Calculated properties

Calculations on tetragonal RbAg2PS4 (space group I-42m, #121) with r2SCAN+rVV10 yield a 4p-projected electron count per Rb site in the occupied bands of 6.0, a rubidium 4p band centre (filled states only, valence band top at zero) of -10.69 eV, a 4d-projected electron count per Ag site in the occupied bands of 9.9, a silver 4d band centre (filled states only, valence band top at zero) of -3.61 eV, a 3p-projected electron count per P site in the occupied bands of 2.8 and a 3p-projected electron count per S site in the occupied bands of 4.8.
Calculations on monoclinic La4ZnC (space group C2/c, #15) with DFT-r2SCAN yield a 5d-projected electron count per La site in the occupied bands of 2.2, an occupied La 5d band centre relative to EF of -1.33 eV, a 4f-projected electron count per La site in the occupied bands of 0.1, an occupied La 4f band centre relative to EF of -1.21 eV, a 3d-projected electron count per Zn site in the occupied bands of 9.9 and an occupied Zn 3d band centre relative to EF of -7.09 eV.
With DFT-r2SCAN, we obtain for Pd2AuGa (space group P4/mmm) a 4p-projected electron count per Ga site in the occupied bands of 2.0 and an occupied Ga 4p band centre relative to EF of -4.30 eV.
Calculations on LiSrPdAs2 (space group I-4m2) with DFT-r2SCAN yield a 4d-projected electron count per Pd site in the occupied bands of 9.4, an occupied Pd 4d band centre relative to EF of -3.11 eV, a 4s-projected electron count per As site in the occupied bands of 1.7, an occupied As 4s band centre relative to EF of -11.21 eV, a 4p-projected electron count per As site in the occupied bands of 4.1 and an occupied As 4p band centre relative to EF of -3.19 eV.
Calculations on tetragonal La2NiPt3Sb4 (space group P-4m2, #115) with DFT-r2SCAN yield a 5d-projected electron count per La site in the occupied bands of 2.2, an occupied La 5d band centre relative to EF of -2.68 eV, a 4f-projected electron count per La site in the occupied bands of 0.2, an occupied La 4f band centre relative to EF of -1.79 eV, a 3d-projected electron count per Ni site in the occupied bands of 9.0 and an occupied Ni 3d band centre relative to EF of -1.50 eV.
With r2SCAN+U, we obtain for tetragonal K2CaNpF8 (space group I-4m2, #119) a 3p-projected electron count per K site in the occupied bands of 6.0, a potassium 3p band centre (filled states only, valence band top at zero) of -10.58 eV, a 6d-projected electron count per Np site in the occupied bands of 1.1, a neptunium 6d band centre (filled states only, valence band top at zero) of -4.09 eV, a 5f-projected electron count per Np site in the occupied bands of 3.6 and a neptunium 5f band centre (filled states only, valence band top at zero) of -0.61 eV.
With r2SCAN+U, we obtain for triclinic Ca8Fe5Al3O20 (space group P1, #1) a 3d-projected electron count per Fe site in the occupied bands of 5.7, an iron 3d band centre (filled states only, valence band top at zero) of -5.58 eV, a 3p-projected electron count per Al site in the occupied bands of 0.7, an aluminum 3p band centre (filled states only, valence band top at zero) of -4.14 eV, a 2p-projected electron count per O site in the occupied bands of 5.3 and an oxygen 2p band centre (filled states only, valence band top at zero) of -2.65 eV.
With DFT-r2SCAN, we obtain for orthorhombic URhSi (space group Pnma, #62) a 6d-projected electron count per U site in the occupied bands of 2.8, an occupied U 6d band centre relative to EF of -2.92 eV, a 5f-projected electron count per U site in the occupied bands of 2.9, an occupied U 5f band centre relative to EF of -0.64 eV, a 4d-projected electron count per Rh site in the occupied bands of 8.2 and an occupied Rh 4d band centre relative to EF of -3.23 eV.
With DFT-r2SCAN, we obtain for orthorhombic Pd8AlGe2 (space group Immm, #71) a 4p-projected electron count per Ge site in the occupied bands of 2.7 and an occupied Ge 4p band centre relative to EF of -4.23 eV.
Calculations on cubic PtAgSb (space group F-43m, #216) with DFT-r2SCAN yield a 5p-projected electron count per Sb site in the occupied bands of 3.4 and an occupied Sb 5p band centre relative to EF of -3.87 eV.
Calculations on monoclinic Pd2AsSe3 (space group C2/m, #12) with DFT-r2SCAN yield a 4d-projected electron count per Pd site in the occupied bands of 8.9, an occupied Pd 4d band centre relative to EF of -3.52 eV, a 4s-projected electron count per As site in the occupied bands of 1.8, an occupied As 4s band centre relative to EF of -10.51 eV, a 4p-projected electron count per As site in the occupied bands of 3.2 and an occupied As 4p band centre relative to EF of -3.33 eV.
Calculations on monoclinic NiPdTaTe3 (space group P21/m, #11) with r2SCAN+rVV10 yield a 5s-projected electron count per Te site in the occupied bands of 1.8, an occupied Te 5s band centre relative to EF of -11.61 eV, a 5p-projected electron count per Te site in the occupied bands of 4.2 and an occupied Te 5p band centre relative to EF of -3.40 eV.
With DFT-r2SCAN, we obtain for triclinic Ga11O15N (space group P1, #1) a 2p-projected electron count per N site in the occupied bands of 4.3 and a nitrogen 2p band centre (filled states only, valence band top at zero) of -1.66 eV.
With r2SCAN+rVV10, we obtain for Ba2PtIn (space group Cm) a 5p-projected electron count per In site in the occupied bands of 2.6 and an occupied In 5p band centre relative to EF of -2.06 eV.
Calculations on tetragonal Zr5TaSb2 (space group I4/mcm, #140) with DFT-r2SCAN yield a 4d-projected electron count per Zr site in the occupied bands of 3.1, an occupied Zr 4d band centre relative to EF of -1.66 eV, a 5d-projected electron count per Ta site in the occupied bands of 4.0, an occupied Ta 5d band centre relative to EF of -1.67 eV, a 5s-projected electron count per Sb site in the occupied bands of 1.5 and an occupied Sb 5s band centre relative to EF of -10.14 eV.
Calculations on monoclinic Sr2In3PaSe6 (space group C2/m, #12) with r2SCAN+rVV10 yield a 5s-projected electron count per In site in the occupied bands of 1.9, an indium 5s band centre (filled states only, valence band top at zero) of -2.99 eV, a 5p-projected electron count per In site in the occupied bands of 1.0, a 6d-projected electron count per Pa site in the occupied bands of 2.8, a 5f-projected electron count per Pa site in the occupied bands of 1.6 and a protactinium 5f band centre (filled states only, valence band top at zero) of -1.45 eV.
With DFT-r2SCAN, we obtain for tetragonal Sc3Ru2Sn (space group P4/mmm, #123) a 3d-projected electron count per Sc site in the occupied bands of 1.8, an occupied Sc 3d band centre relative to EF of -2.07 eV, a 4d-projected electron count per Ru site in the occupied bands of 7.5, an occupied Ru 4d band centre relative to EF of -2.04 eV, a 5s-projected electron count per Sn site in the occupied bands of 1.4 and an occupied Sn 5s band centre relative to EF of -8.03 eV.
With DFT-r2SCAN, we obtain for Ni2SiP (space group Pbca) a 3d-projected electron count per Ni site in the occupied bands of 8.8, an occupied Ni 3d band centre relative to EF of -2.82 eV, a 3p-projected electron count per Si site in the occupied bands of 2.9, an occupied Si 3p band centre relative to EF of -4.68 eV, a 3p-projected electron count per P site in the occupied bands of 3.6 and an occupied P 3p band centre relative to EF of -4.63 eV.
Calculations on Ca2Ag3GaSn4 (space group P-4m2) with DFT-r2SCAN yield a 4d-projected electron count per Ag site in the occupied bands of 9.8, an occupied Ag 4d band centre relative to EF of -5.43 eV, a 4s-projected electron count per Ga site in the occupied bands of 1.2, an occupied Ga 4s band centre relative to EF of -6.77 eV, a 4p-projected electron count per Ga site in the occupied bands of 2.3 and an occupied Ga 4p band centre relative to EF of -3.90 eV.
With r2SCAN+rVV10, we obtain for Sb3O2S3 (space group I4/mmm) a 3p-projected electron count per S site in the occupied bands of 4.5 and an occupied S 3p band centre relative to EF of -3.73 eV.
With r2SCAN+rVV10, we obtain for monoclinic Ba6Pd2TlBr3 (space group C2/m, #12) a 5p-projected electron count per Ba site in the occupied bands of 5.9, an occupied Ba 5p band centre relative to EF of -14.42 eV, a 4d-projected electron count per Pd site in the occupied bands of 9.7, an occupied Pd 4d band centre relative to EF of -2.88 eV, a 6s-projected electron count per Tl site in the occupied bands of 1.7 and an occupied Tl 6s band centre relative to EF of -6.25 eV.
With DFT-r2SCAN, we obtain for CrFe2CoP2 (space group Pmc21) a 3d-projected electron count per Cr site in the occupied bands of 5.2, an occupied Cr 3d band centre relative to EF of -2.45 eV, a 3d-projected electron count per Fe site in the occupied bands of 6.8, an occupied Fe 3d band centre relative to EF of -2.70 eV, a 3d-projected electron count per Co site in the occupied bands of 8.0 and an occupied Co 3d band centre relative to EF of -2.41 eV.
Calculations on tetragonal KAc2AlO5 (space group I4/mcm, #140) with DFT-r2SCAN yield a 5f-projected electron count per Ac site in the occupied bands of 0.4, an actinium 5f band centre (filled states only, valence band top at zero) of -1.57 eV, a 2p-projected electron count per O site in the occupied bands of 4.9 and an oxygen 2p band centre (filled states only, valence band top at zero) of -1.69 eV.
Calculations on orthorhombic Y (space group Fmm2, #42) with DFT-r2SCAN yield a 4d-projected electron count per Y site in the occupied bands of 2.0 and an occupied Y 4d band centre relative to EF of -0.98 eV.
With DFT-r2SCAN, we obtain for trigonal NiRhSn2 (space group P-3m1, #164) a 3d-projected electron count per Ni site in the occupied bands of 8.9, an occupied Ni 3d band centre relative to EF of -1.95 eV, a 4d-projected electron count per Rh site in the occupied bands of 8.5, an occupied Rh 4d band centre relative to EF of -2.53 eV, a 5s-projected electron count per Sn site in the occupied bands of 1.5 and an occupied Sn 5s band centre relative to EF of -7.53 eV.
With DFT-r2SCAN, we obtain for monoclinic Sc3Cu2Ga4 (space group C2/m, #12) a 4p-projected electron count per Ga site in the occupied bands of 2.6 and an occupied Ga 4p band centre relative to EF of -2.99 eV.
With DFT-r2SCAN, we obtain for monoclinic Pd8TeSe2 (space group C2/m, #12) a 4d-projected electron count per Pd site in the occupied bands of 9.3, an occupied Pd 4d band centre relative to EF of -2.71 eV, a 5s-projected electron count per Te site in the occupied bands of 1.8, an occupied Te 5s band centre relative to EF of -12.43 eV, a 5p-projected electron count per Te site in the occupied bands of 3.9 and an occupied Te 5p band centre relative to EF of -5.03 eV.
Calculations on tetragonal BaScZn2 (space group P4/mmm, #123) with DFT-r2SCAN yield a 5p-projected electron count per Ba site in the occupied bands of 6.0, an occupied Ba 5p band centre relative to EF of -14.09 eV, a 3d-projected electron count per Sc site in the occupied bands of 2.2, an occupied Sc 3d band centre relative to EF of -1.37 eV, a 3d-projected electron count per Zn site in the occupied bands of 10 and an occupied Zn 3d band centre relative to EF of -7.17 eV.
Calculations on cubic Y2Rh6Si (space group Fm-3m, #225) with DFT-r2SCAN yield a 4d-projected electron count per Y site in the occupied bands of 2.0, an occupied Y 4d band centre relative to EF of -2.46 eV, a 4d-projected electron count per Rh site in the occupied bands of 8.4, an occupied Rh 4d band centre relative to EF of -2.44 eV, a 3p-projected electron count per Si site in the occupied bands of 2.6 and an occupied Si 3p band centre relative to EF of -4.29 eV.
Calculations on tetragonal CsAc2PtO5 (space group P4/mbm, #127) with DFT-r2SCAN yield a 5p-projected electron count per Cs site in the occupied bands of 5.8, a cesium 5p band centre (filled states only, valence band top at zero) of -7.34 eV, a 5d-projected electron count per Pt site in the occupied bands of 7.9, a platinum 5d band centre (filled states only, valence band top at zero) of -3.11 eV, a 6d-projected electron count per Ac site in the occupied bands of 1.1 and an actinium 6d band centre (filled states only, valence band top at zero) of -2.79 eV.
Calculations on triclinic TlAgUSe4 (space group P-1, #2) with r2SCAN+rVV10 yield a 6s-projected electron count per Tl site in the occupied bands of 1.9, an occupied Tl 6s band centre relative to EF of -4.69 eV, a 6p-projected electron count per Tl site in the occupied bands of 1.0, a 4d-projected electron count per Ag site in the occupied bands of 9.7, an occupied Ag 4d band centre relative to EF of -4.31 eV and a 6d-projected electron count per U site in the occupied bands of 2.5.
With r2SCAN+rVV10, we obtain for tetragonal ordered NaGa0.5Al0.5Te2 (space group I-4, #82) a 4s-projected electron count per Ga site in the occupied bands of 1.1, a gallium 4s band centre (filled states only, valence band top at zero) of -6.80 eV, a 4p-projected electron count per Ga site in the occupied bands of 1.9, a 3p-projected electron count per Al site in the occupied bands of 1.9, a 5s-projected electron count per Te site in the occupied bands of 1.7 and a tellurium 5s band centre (filled states only, valence band top at zero) of -10.51 eV.